First-principles data

Crystal	Space group	Theory	Refractive index anisotropy (Δn)	Optical index n
Cd<sub>2</sub>AgF<sub>5</sub>	Cmcm, No. 63	r²SCAN0, of the electrons alone, at long wavelengths	0.009	1.509
ordered MgGe<sub>0.5</sub>Si<sub>0.5</sub>N<sub>2</sub>	Pmn2<sub>1</sub>, No. 31	r²SCANh, of the electrons alone, at long wavelengths	0.092	2.062